DFT results

compound  case  functional  remark  monolayer C11^2D [N/m]  monolayer C12^2D [N/m]
untwisted (0°) bilayer GaSe under in-plane interlayer translation from AbbA BccB to AbbA CaaC  with -2% biaxial strain applied, stacking notation starts at the bottom, capitals mark anions  LDA  not checked against measurements  92.5  25.0
a bilayer of GaSe-type In2SeTe (Se-In-In-Te from the bottom) on GaSe-type In2SeTe (Te-In-In-Se from the bottom) sliding from AbbA BccB to AbbA CaaC stacking  sites lettered from the bottom, anions in capitals  LDA  not checked against measurements  52.5  14.0